{"formula": "WSe2", "case": "recoiling W atom, 2H polytype, bonded to 6 Se, 150-atom cell at 0 K, at r2SCAN+rVV10's lattice, kicked along [0.69 0.31 -1 -0.51], 31° from pointing at a bonded neighbour, on a line that passes 1.3 Å from the Se atom 2.2 Å ahead, one trajectory after a recoil of 27.1 eV", "xc": "r2SCAN molecular dynamics", "number of vacant Se sites left": 0.00, "number of vacant W sites left": 1, "number of atoms left out of place (interstitial, shifted or on another element's site)": 1, "number of atoms that took a like atom's site": 0.00, "final distance of the struck atom from its site [Å]": 2.7}